{"formula": "Y2AgAu6", "sg": "C2/m", "xc": "r²SCAN", "unscreened plasma energy of the conduction electrons [eV]": 4.45, "lowest bare plasma energy over all polarisations [eV]": 3.64, "energy of the lowest-lying plasmon [eV]": 11.13, "localised surface plasmon Q factor (−ε1/ε2) for 633 nm light": 0.28, "solar energy absorption of an opaque layer [%]": 40, "light transmittance τv of a 10 nm layer [%]": 34}